First-principles data

a-InGaZnO4 cooled at a rate of 3 × 10¹² K/s, O atom (neighbours Ga at 1.82 Å (which has 4 O), Zn at 1.89 Å (3 O), In at 2.23 Å (6 O); 2.67 Å from the defect) at an O vacancy (charge 0; the missing O was bonded to 1 Ga and 2 Zn; nearest metals Zn at 1.5 Å, Ga at 1.7 Å, Zn at 1.9 Å, Zn at 3.2 Å and Zn at 3.5 Å), 1 eV broadening, energy scale calibrated to ZnO's measured peak by LAK with a full core hole on r²SCAN geometries (remark: not checked against measurements; a learned potential made the glass) → σ_peak (O K-edge absorption, 1st of 4 peaks) 1.12 Mb, O K-edge absorption cross section at the 2nd of 4 peaks 0.57 Mb, O K-edge NEXAFS cross section at the 3rd of 4 maxima 0.56 Mb, O K-edge XAS intensity at the top of peak 4 of 4 (as a cross section) 0.44 Mb